Crystal  Symmetry  Case  lab value  Functional  Remark  Calculated bandgap [eV]
C$_{3}$H$_{3}$BrN$_{2}$O$_{3}$  P2$_{1}$/m, monoclinic  -  -  HISS  -  4.69
silicon(IV) oxide  P2$_{1}$/c, monoclinic  -  SiO2 (quartz, P3121): band gap 9.0 eV (approximate)  PBEsol0  -  8.21
VNbTaO$_{6}$  P4$_{2}$nm, tetragonal  non-spin-polarized  -  HSE06 hybrid DFT  -  0.00
MgZnCo$_{4}$S$_{8}$  F$\bar{4}$3m, cubic  biaxial ε$_{∥}$ = -3%, (111) plane  -  GW (G0W0 from r²SCAN)  -  1.30
osmium tetraphosphide  C222$_{1}$, orthorhombic  -  OsP4 (r, CdP4 type, P21/c): band gap 0.4 eV (powder, 300 to 500 K, thermal gap, twice the resistivity activation energy, resistivity vs temperature)  HSE06 hybrid DFT  -  1.39
Ba$_{2}$TiSnO$_{6}$  Fm$\bar{3}$m, cubic  -  -  HSEsol  -  4.45
Cu3AgAl4O8  R-3m  -  -  DD-RSH-CAM  -  4.22
CH3GeNO  Pnma  -  -  DFT-LDA  -  4.79
zinc monoxide  P3m1, trigonal  [11$\bar{2}$0] axis strained uniaxially by -2.4%  unstrained ZnO (P63mc): band gap 3.2 eV (300 K)  DD-RSH-CAM  -  3.24
W$_{3}$S$_{4}$Se$_{2}$  P3m1, trigonal  -  -  rev-vdW-DF2  -  1.03
Ca$_{2}$IrBiO$_{6}$  P$\bar{1}$, triclinic  cell parameters taken from Sr$_{2}$IrBiO$_{6}$  -  HSE06 hybrid DFT  doubtful  0.71
Ir$_{4}$Zn$_{3}$Sn  I4/mmm, tetragonal  -  -  HSE06 hybrid DFT  -  0.00
Ca2UP2O10  C2/m  -  -  HSE06 hybrid DFT  -  4.13
barium digermanide  P6/mmm, hexagonal  cell parameters taken from BaSi$_{2}$  unstrained BaGe2 (orthorhombic, Pnma): band gap 1.0 eV  rev-vdW-DF2  -  0.00
SnHg$_{5}$S$_{3}$TeSe$_{2}$  Cm, monoclinic  cell parameters taken from SnPb$_{5}$S$_{3}$TeSe$_{2}$  -  HSE06 hybrid DFT  -  0.72
Sr$_{2}$MgNbO$_{6}$  C2/m, monoclinic  -  -  r2SCAN meta-GGA  -  0.00